DFT results

| Compound | Symmetry | System | Functional | Remark | Result |
|---|---|---|---|---|---|
| tetragonal Ho$_{2}$SbO$_{2}$(100) surface | No. 139 | film 3.8 angstroms in thickness | DFT-PBEsol | - | net spin moment 1.55 μB per atom |
| tetragonal Ti$_{2}$Pt$_{9}$In intermetallic | No. 123 | - | DFT-PBEsol | - | density of states N(E) averaged over approximately E$_{F}$ ± 0.4 eV 0.408 states/eV per atom |
| monoclinic InAlGaP$_{2}$As | No. 5 | - | r²SCAN+SOC | - | E$_{f}$ -0.51 eV per atom |
| orthorhombic Mg$_{2}$YAu intermetallic | No. 63 | (100) surface, film 10.9 angstroms in thickness | BEEF-vdW | - | workfunction 3.72 eV |
| tetragonal Ta$_{4}$FeZn intermetallic | No. 124 | neutral antisite iron on the zinc sublattice, 24 atoms per supercell, pure elements as reference | hybrid DFT (HSE06) | doubtful: it includes the strain energy of another functional's geometry | formation energy 1.37 eV |
| tetragonal lanthanum ruthenium iridium boride (LaRuIrB$_{2}$) | No. 119 | (100) surface, film 5.9 angstroms in thickness | DFT (r2SCAN) | - | specific surface energy 2.21 J/m² |
| stannite CZTSe | - | boron substituting for tin, on 1 of 4 sublattice sites | DFT (r2SCAN) | - | calculated energy of the lowest unoccupied state relative to the highest occupied state 0.000 eV |
| monoclinic cobalt vanadium oxide (CoVO$_{4}$) | No. 12 | (001) surface, film 17.8 angstroms in thickness | PBEsol+U | - | calculated lowest direct bandgap 1.069 eV |
| cubic CaPd$_{7}$ intermetallic | No. 225 | - | DFT (r2SCAN) | - | density of states N(E) averaged over approximately E$_{F}$ ± 0.4 eV 1.114 states/eV per atom |
| tetragonal cesium zinc tin telluride (Cs$_{2}$ZnSnTe$_{4}$) | No. 121 | (100) surface, film 13.5 angstroms in thickness | hybrid DFT (HSE06) | - | specific surface energy 0.15 J/m² |
| orthorhombic Sr$_{2}$Pt$_{4}$Zn$_{3}$Ga intermetallic | No. 21 | manganese substituting for platinum (site 1 of 3), on 1 of 12 sublattice sites | PET-OMat-S (machine-learned potential) | - | energy of substitution 1.66 eV |
| hexagonal palladium tin telluride (Pd$_{6}$SnTe$_{2}$) | No. 189 | iodine substituting for tellurium, on 1 of 6 sublattice sites | DFT-PBEsol | - | density of states N(E) averaged over approximately E$_{F}$ ± 0.4 eV 0.421 states/eV per atom |